solid MgNb2(C2H6O)2(OEt)12 (C2H6O has SMILES CCO), molecular crystal (P-1, 1 f.u. per primitive cell), disordered crystal modelled with a single ordered arrangement by rev-vdW-DF2 -> lowest optical phonon frequency at q = 0 27 cm⁻¹